DFT results

RaPdTeO6 (P312)
functional: DFT (r2SCAN)
electron mass (in the ab plane): 1.5 m_e
electron mass (along c): 6.6 m_e

MgTe (R-3m)
functional: r2SCAN+rVV10
electron mass (in the ab plane): 0.32 m_e
electron mass (along c): 10 m_e

AcBS<sub>3</sub> (Pna2<sub>1</sub>)
functional: DFT (r2SCAN)
electron mass (along c): 1.7 m_e
electron mass (along a): 2.0 m_e
electron mass (along b): 3.9 m_e

CaF<sub>6</sub>LiV (P312)
functional: r2SCAN+U
electron mass (along c): 29 m_e

C<sub>18</sub>H<sub>30</sub>CoN<sub>8</sub>O<sub>10</sub> (P-1)
functional: r2SCAN+rVV10
electron mass (at 16° from a): 8.7 m_e
electron mass (at 8° from b): 35 m_e

SbAsTe3 (C2/m)
functional: r2SCAN+rVV10
electron mass (at 40° from a): 0.081 m_e
electron mass (along b): 0.75 m_e
electron mass (at 40° from the normal to the ab plane): 1.3 m_e

Ce<sub>2</sub>N<sub>2</sub>Te (I4/mmm)
functional: DFT (r2SCAN)
electron mass (in the ab plane): 25 m_e
electron mass (along c): 6.3 m_e

As<sub>4</sub>Ba<sub>3</sub>In<sub>2</sub> (C2/m)
functional: r2SCAN+rVV10
electron mass (along b): 0.13 m_e
electron mass (at 11° from the normal to the ab plane): 1.1 m_e
electron mass (at 11° from a): 2.1 m_e

trigonal DyKO₈Se₂ (No. 147)
functional: DFT (r2SCAN)
electron mass (in the ab plane): 0.58 m_e
electron mass (along c): 0.68 m_e

Ho<sub>4</sub>O<sub>12</sub>Zr<sub>3</sub> (P-1)
functional: DFT (r2SCAN)
electron mass (at 12° from [011]): 1.2 m_e
electron mass (at 17° from [01−1]): 1.5 m_e
electron mass (at 17° from a): 6.1 m_e

C<sub>18</sub>H<sub>20</sub>CuN<sub>2</sub>O<sub>4</sub> (P-1)
functional: r2SCAN+rVV10
electron mass (at 20° from the normal to the ab plane): 18 m_e
electron mass (at 9° from a): 48 m_e

orthorhombic CsS₄SiTb (No. 19)
functional: r2SCAN+rVV10
electron mass (along b): 0.85 m_e
electron mass (along a): 1.4 m_e

BeCs<sub>3</sub>F<sub>5</sub> (I4/mcm)
functional: DFT (r2SCAN)
electron mass (in the ab plane): 0.48 m_e
electron mass (along c): 0.44 m_e

Ba<sub>2</sub>PbSe<sub>4</sub>Sr (P2/m)
functional: r2SCAN+rVV10
electron mass (along b): 0.39 m_e
electron mass (at 2° from [101]): 0.42 m_e
electron mass (at 3° from [10−1]): 0.66 m_e

Bi<sub>4</sub>CoS<sub>7</sub> (C2/m)
functional: DFT (r2SCAN)
electron mass (along b): 9.9 m_e
electron mass (at 10° from c): 12 m_e
electron mass (at 10° from the normal to the bc plane): 24 m_e

CrPaTe<sub>4</sub> (C2/m)
functional: r2SCAN+rVV10
electron mass (along b): 7.1 m_e
electron mass (along c): 13 m_e